First-principles data

Crystal	Symmetry	Functional	Mean atomic volume [A^3/atom]
tetragonal As1 La1 O1 Ru1	P4/nmm, #129	DFT (r2SCAN)	18.2